Na6AgF12 (space group R-3) was studied in DFT (r2SCAN), where its electronic density of states at the Fermi level N(EF) equals 0.13 per eV per atom.
Within DFT (r2SCAN), HfRhAl5 (space group P4/mmm) is found to have a ρλ along the worst axis of 22.7 ×10⁻¹⁶ Ω m².